First-principles data

HSE06 gives AsBiCa$_{2}$OSr$_{2}$ (#107) ((110) biaxial strain, ε$_{∥}$ = +3%, ε$_{⊥}$ = 0) an absorption edge at α = 10 μm⁻¹ of 2.495 eV, an optical reflectivity at a wavelength of 589 nm of 28.06 %, an optical constant n at 589 nm of 3.240, an optical constant n at 193 nm of 1.270 and an optical constant k at λ = 193 nm of 1.787.

OFR2 gives Cu$_{3}$V (#59) a density of states within about 0.2 eV of the Fermi energy of 0.533 states/eV per atom.